Simulation summary

At the r2SCAN, against HSE06's band edges level, Mg_i in Mg2AsN3 (Cmc21) shows a defect's donor level, below the conduction-band bottom of 1.26 eV, a defect's acceptor level, above the valence-band top of 3.71 eV and a defect's deepest level, from the nearer band edge of 1.26 eV.
At the r2SCAN+rVV10 level, ZrVZn (I4/mmm) shows a volume of 17 Å³/atom.